Calculated properties

| formula | space group | system | theory | remark | result |
|---|---|---|---|---|---|
| clean Si(111)-2×2 with adatoms | - | band of the Si-H stretch of SiH bonded to four Si (one mode per cell) at the reacting site after the step SnH4(g) → SnH3* + H* (at an adatom and the nearest rest atom (bare Si and bare Si)), 1.5 nm² cell | rev-vdW-DF2 | the product may have lower forms | bond length averaged over the stretching bonds 1.511 Å |
| tetragonal (P42/nmc) phase of Hf0.5Zr0.5O2 doped with Cd on 6.25% of cation sites, with 3.12% of the O sites vacant for charge compensation | - | relaxed lattice parameters and positions (zero stress), one Hf15Zr15Cd2O62 SQS, no configurational averaging | DFT (PBEsol) | not checked against measurements; the tetragonal cell is distorted, and is tetragonal only on average | shortest edge length of the pseudo-cubic unit cell 5.093 Å; middle pseudocubic lattice parameter 5.095 Å; largest pseudocubic lattice parameter 5.142 Å |
| H on O's site in a stack of amorphous HfO2 between TaN(001) electrodes | - | 1.7 Å from the electrode's outer plane at interface 1, at a site bonded to 3 Hf + 1 Ta, 8.0×10¹³ per cm² | LAK | one site in one model; not checked against measurements | defect formation energy at the electrode Fermi level, referenced to H2 and O2 molecules 5.97 eV |
| diamond-cubic Ge | Fd-3m | N on Ge's site next to Si on Ge's site, at the measured lattice, charge +1, C3v symmetry, local vibrational mode: the highest of 4, shared by the defect's N and Si | DFT (r2SCAN) | - | isotopic shift Δν in the harmonic approximation (³⁰Si relative to ²⁸Si at the Si atom of the defect) -3.7 cm^-1; harmonic ¹⁴N → ¹⁵N isotope shift for the defect N atom -12.3 cm^-1 |
| m-hafnium oxide | - | substitutional palladium impurity at the hafnium site (Pd_Hf) | DFT (r2SCAN) | the spin is unsure | Pd local moment for q = -3 (PAW sphere) 0.74 μB |
| clean (100) surface of TiN | - | reaction ZrCl4 → ZrCl3* + Cl*, in-plane cell area 1.16 nm² | RPBE//r2SCAN+rVV10 | r2SCAN+rVV10 missed its lab check on barriers | E_a from the adsorbed state 1.33 eV; apparent activation energy relative to the separated reactants -0.20 eV |
| reaction Ni(EtCp)* + H* → Ni* + EtCpH* on Si-terminated NiSi2(111) | - | EtCpH: 1-ethylcyclopentadiene | harmonic transition-state theory on optB88-vdW//rev-vdW-DF2 | the same calculation in rev-vdW-DF2 missed its lab check on barriers; the path may rise further; only an estimate, as no saddle converged | lg(k_f/s⁻¹) at 200 °C, site-normalised, unit coverages -0.4; lg(k_f/s⁻¹) at 300 °C, site-normalised, unit coverages 2.0; lg(k_f/s⁻¹) at 400 °C, site-normalised, unit coverages 3.7; base-10 logarithm of the per-site reverse rate constant in s⁻¹ at 300 °C and unit coverages 4.6 |
| bare NiAl (110) substrate | - | O atom (bonded to S, and to Al and Ni of the surface) of intact adsorbed SO2, 1.08 nm⁻² coverage | RPBE ΔSCF on r2SCAN+rVV10 geometries | not checked against measurements | O 1s XPS chemical shift referenced to O bonded to S in the free SO2 molecule after addition of the adsorbate-free surface's work function -4.22 eV |